{"formula": "YRhSn", "sg": "Pnma, orthorhombic", "xc": "r2SCAN", "ρλ figure of merit along the worst transport axis [×10⁻¹⁶ Ω m²]": 32.8}
{"formula": "Hf2SbTe2", "sg": "R-3m", "xc": "r2SCAN+rVV10", "ratio of absorption cross-section to particle volume for a small sphere suspended in water at wavelengths of 400 to 700 nm [μm²/μm³]": 10, "ratio of absorption cross-section to particle volume for a small sphere suspended in water at wavelengths of 700 to 1350 nm [μm²/μm³]": 9.8}
{"formula": "PtAu2Sn3", "sg": "R-3c, rhombohedral", "xc": "r2SCAN", "reflectance trough wavelength [nm]": 740, "R at the reflectance dip [%]": 67}
{"formula": "Cs4H2ClF", "sg": "Imma", "xc": "r2SCAN+rVV10", "calculated band gap E_g [eV]": 3.6}
{"formula": "Y2FePt9", "sg": "P4/mmm, tetragonal", "xc": "r2SCAN", "V_zz(Fe) [×10²¹ V/m²]": -1.63, "electric field gradient asymmetry η at the iron nucleus": 0.00}
{"formula": "MgPdAg", "sg": "Cm, monoclinic", "xc": "r2SCAN", "avg. Bader charge (Mg) [e]": 1.57, "avg. Bader charge (Pd) [e]": -1.07, "avg. Bader charge (Ag) [e]": -0.50}
{"formula": "PbErInCl6", "sg": "P-31c, trigonal", "xc": "r2SCAN+rVV10", "in-plane (ab) hole effective mass [m_0]": 1.7, "hole effective mass along the c axis [m_0]": 19}
{"formula": "Bi2CuScS5", "sg": "Cmc2_1, orthorhombic", "xc": "r2SCAN", "B/G": 1.27, "longitudinal sound velocity [km/s]": 3.13, "transverse sound velocity [km/s]": 1.94, "mean sound velocity v_m [km/s]": 2.14, "θ_D [K]": 224, "amorphous limit of the lattice thermal conductivity [W m-1 K-1]": 0.48}
{"formula": "NiRhTe4", "sg": "P2/m, monoclinic", "xc": "r2SCAN+rVV10", "E_form [eV/atom]": -0.4}
{"formula": "CaMg11Zn", "sg": "C2/m, monoclinic", "xc": "r2SCAN", "real permittivity ε′ at 633 nm": -27, "imaginary relative permittivity (2nk) at 633 nm": 15}
{"formula": "Ba3Cu2", "sg": "P4/mbm, tetragonal", "xc": "r2SCAN", "Ba 5d partial density of states at the Fermi level per eV per Ba atom": 0.68, "Cu 3d partial density of states at the Fermi level per eV per Cu atom": 0.033}
{"formula": "RhRuTe4", "sg": "P2_1/c, monoclinic", "xc": "r2SCAN", "Te 5p orbital occupancy per atom": 4.0, "mean energy of the filled tellurium 5p states measured from the Fermi level [eV]": -4.42}
{"formula": "CsZnPuCl6", "sg": "P312, trigonal", "xc": "r2SCAN+rVV10", "formation energy relative to the convex hull [meV atom⁻¹]": 86, "cohesive energy E_c [eV/atom]": 3.63, "crystallographic density D_x [g/cm³]": 3.61, "heat of formation with spin-orbit effects included [eV/atom]": -2.058}
{"formula": "Rb4BeAs2", "sg": "R-3m", "xc": "r2SCAN with spin–orbit coupling", "valence-band spin splitting Δ_v [meV]": 0.00, "valence-band spin-splitting strength α_v [eV Å]": 0.00, "conduction-band spin splitting [meV]": 0.00, "SOC-induced spin-splitting parameter α (conduction band) [eV Å]": 0.00}
{"formula": "alphaII-VO(PO4)", "xc": "r2SCAN+rVV10 shifted to the HSE06 gap", "n_∞": 2.04, "ion-clamped dielectric constant": 4.18, "refractive index at 589 nm": 2.13, "long-wavelength birefringence": 0.057, "refractive-index anisotropy at 589 nm": 0.111, "Abbe's number": 15}
{"formula": "Y2MoO3(SeO3)3", "sg": "P-1, triclinic", "xc": "r2SCAN", "avg. Bader charge (Y) [e]": 2.34, "avg. Bader charge (Mo) [e]": 2.80, "avg. Bader charge (Se) [e]": 2.11, "avg. Bader charge (O) [e]": -1.15}
{"formula": "Hf2TiNbC4", "sg": "P2/m, monoclinic", "xc": "r2SCAN", "avg. Bader charge (Hf) [e]": 2.03, "avg. Bader charge (Ti) [e]": 1.80, "avg. Bader charge (Nb) [e]": 1.93, "avg. Bader charge (C) [e]": -1.95}
{"formula": "Zr2Cr4Ga3N3", "sg": "C2/c", "xc": "r2SCAN", "net magnetic moment μ [μ_B/atom]": 0.0}
{"formula": "Ni6Zn2CN", "sg": "P4/mmm, tetragonal", "xc": "r2SCAN", "Ni 3d partial density of states at the Fermi level per eV per Ni atom": 0.69, "Zn 3d partial density of states at the Fermi level per eV per Zn atom": 0.003, "C 2p partial density of states at the Fermi level per eV per C atom": 0.33, "N 2p partial density of states at the Fermi level per eV per N atom": 0.31}
{"formula": "PdSnSb", "sg": "P21/c", "xc": "r2SCAN", "interband ε_2 at 3 eV": 20, "interband ε_2 at 5 eV": 6.6}
{"formula": "BiMn6O8(PO4)", "sg": "F-43m", "xc": "r2SCAN+U", "lightness (L*)": 52, "CIELAB red-green coordinate a*": -11, "colour coordinate b*": 5, "metric chroma C*_ab": 12}
{"formula": "CsMnH3", "sg": "P6_3/mmc, hexagonal", "xc": "HSE06", "calculated band gap E_g [eV]": 2.4}
{"formula": "LaMg2Rh2", "sg": "P4/mbm, tetragonal", "xc": "r2SCAN", "absolute value of the nuclear quadrupole coupling constant of magnesium [MHz]": 4.40, "Mg NQR frequency ν_NQR (highest line) [MHz]": 1.31, "V_zz(Rh) [×10²¹ V/m²]": 13.2, "electric field gradient asymmetry η at the rhodium nucleus": 0.90}
{"formula": "Zr2NbIr9", "sg": "P4/mmm, tetragonal", "xc": "r2SCAN", "interband ε_2 at 0.5 eV": 43, "interband ε_2 at 0.75 eV": 28, "interband ε_2 at 1 eV": 31, "interband ε_2 at 1.25 eV": 43, "interband ε_2 at 1.5 eV": 25, "interband ε_2 at 2 eV": 22}